## α-In2Se3-prototype In2S3 bilayer (top layer fourfold side down, bottom layer fourfold side up) sliding from AcBbA BcCaB to AcBbA CaAbC, at -2% biaxial strain, sites lettered from the bottom, anions in capitals
LDA results
remark: not checked against measurements; a layer's own planes slip at some shifts, so it may keep its form only by symmetry; the LDA lacks long-range dispersion
interlayer BE: 9.05 meV/Å^2

## a 6-layer stack of BN in Ab Bc Ca Bc Ca Ab stacking, sites lettered from the bottom, anions in capitals
rev-vdW-DF2 results
remark: not checked against measurements; this method probably binds layers somewhat too strongly
binding energy per interface between layers: 21.42 meV/Å^2

## a 3-layer stack of MoSe2 in AbA CaC AbA stacking, sites lettered from the bottom, anions in capitals
optB86b-vdW results
remark: not checked against measurements; sensitive to the choice of valence shells
binding energy per interface between layers: 24.94 meV/Å^2

## monolayer InSe on a polar monolayer of α-In2Se3-type Ga2Te3, 1×1 on 1×1 cells, the polar layer strained to fit, the polar layer's dipole towards InSe, which lies on its fourfold side
optB86b-vdW results
remark: not checked against measurements; rough, as the gap is nearly or fully closed; sensitive to the choice of valence shells
interlayer BE: 19.57 meV/Å^2
van der Waals gap (distance between facing atomic planes): 3.180 Å

## a bilayer of MoSiGeN4 (N-Si-N-Mo-N-Ge-N from the bottom) on MoSiGeN4 (N-Ge-N-Mo-N-Si-N from the bottom) sliding from AbBcBbA BcCaCcB to AbBcBbA CaAbAaC stacking, sites lettered from the bottom, anions in capitals
rev-vdW-DF2 results
remark: not checked against measurements; this method probably binds layers somewhat too strongly
interlayer BE: 22.96 meV/Å^2
interlayer slip barrier: 13.14 meV per unit cell
interlayer slip barrier per unit interface area: 1.737 meV/Å^2

## a 5-layer stack of GaS in AbbA BccB AbbA BccB AbbA stacking, sites lettered from the bottom, anions in capitals
rev-vdW-DF2 results
remark: not checked against measurements; this method probably binds layers somewhat too strongly
binding energy per interface between layers: 15.91 meV/Å^2

## InSe multilayer (N = 4) with stacking sequence (AbbA)(BaaB)(AccA)(CaaC), sites lettered from the bottom, anions in capitals
optB86b-vdW results
remark: not checked against measurements; sensitive to the choice of valence shells
binding energy per interface between layers: 18.61 meV/Å^2

## HfSSe (S-Hf-Se from the bottom) on HfSe2 bilayer sliding from AbC AcB to AbC BaC stacking, sites lettered from the bottom, anions in capitals, strained to a common lattice
rev-vdW-DF2 results
remark: not checked against measurements; sensitive to the choice of valence shells
E_b (AbC BaC stacking): 18.01 meV/Å^2
barrier height for sliding out of AbC BaC stacking: 12.93 meV per unit cell
area-normalized sliding barrier from AbC BaC stacking: 1.089 meV/Å^2
barrier height for sliding out of AbC AcB stacking: 11.60 meV per unit cell
maximum interlayer shear stress for sliding out of AbC BaC stacking: 249 MPa

## monolayer AlS isostructural with GaSe, on a monolayer of polar Ga2S3 isostructural with α-In2Se3, 1×1 on 1×1 cells, the polar layer strained to fit, the polar layer's dipole towards GaSe-type AlS, which lies on its fourfold side
optB86b-vdW results
remark: not checked against measurements; this method probably binds layers somewhat too strongly
interlayer BE: 19.75 meV/Å^2

## 4-layer stack of H-MoTe2 in AbA BcB AbA BaB stacking, sites lettered from the bottom, anions in capitals
rev-vdW-DF2 results
remark: not checked against measurements; sensitive to the choice of valence shells
binding energy per interface between layers: 23.21 meV/Å^2

## monolayer GaS supported by a polar CuGaP2Se6 monolayer, √3×√3 on 1×1 cells, rotated by 30°, the polar layer strained to fit, the polar layer's dipole away from GaS, which lies on its side without the Cu
rev-vdW-DF2 results
remark: not checked against measurements; sensitive to the choice of valence shells
interlayer BE: 17.05 meV/Å^2
van der Waals gap (distance between facing atomic planes): 3.180 Å

## bilayer of GaSe-type GaInSe2 (Se-Ga-In-Se from the bottom) on GaSe-type GaInSe2 (Se-In-Ga-Se from the bottom) sliding from AbbA BccB to AbbA CaaC stacking, sites lettered from the bottom, anions in capitals
optB86b-vdW results
remark: not checked against measurements; sensitive to the choice of valence shells
interlayer BE: 18.63 meV/Å^2
interlayer slip barrier: 18.36 meV per unit cell
interlayer slip barrier per unit interface area: 1.399 meV/Å^2
maximum interlayer shear stress: 314 MPa

## parallel bilayer of WS2 on MoS2 sliding from AbA BcB to AbA CaC stacking, sites lettered from the bottom, anions in capitals, strained to a common lattice
rev-vdW-DF2 results
remark: not checked against measurements; this method probably binds layers somewhat too strongly
AbA CaC interlayer binding energy: 22.41 meV/Å^2
energy barrier for sliding out of AbA CaC stacking: 16.26 meV per unit cell
interlayer sliding barrier per unit area starting from the AbA CaC configuration: 1.873 meV/Å^2
sliding energy barrier from AbA BcB stacking: 15.27 meV per unit cell

## an antiparallel bilayer of WGe2N4 sliding from AbBcBbA BaAcAaB to AbBcBbA CbBaBbC stacking, sites lettered from the bottom, anions in capitals
rev-vdW-DF2 results
remark: not checked against measurements; this method probably binds layers somewhat too strongly
interlayer binding energy (in AbBcBbA BaAcAaB stacking): 24.06 meV/Å²
sliding barrier (out of AbBcBbA BaAcAaB stacking): 41.09 meV per unit cell
sliding barrier per area (out of AbBcBbA BaAcAaB stacking): 5.229 meV/Å²
sliding barrier (out of AbBcBbA CbBaBbC stacking): 1.36 meV per unit cell

## a bilayer of ZrSSe (S-Zr-Se from the bottom) on ZrS2 sliding from AbC AbC to AbC BcA stacking, sites lettered from the bottom, anions in capitals, strained to a common lattice
LDA results
remark: not checked against measurements; the LDA lacks long-range dispersion
interlayer binding energy in AbC AbC stacking: 12.68 meV/Å^2

## parallel bilayer of CdI2-type ZnCl2 on HfS2 sliding from AbC AbC to AbC BcA stacking, sites lettered from the bottom, anions in capitals, strained to a common lattice
LDA results
remark: not checked against measurements; the LDA lacks long-range dispersion
interlayer binding energy in AbC AbC stacking: 8.98 meV/Å^2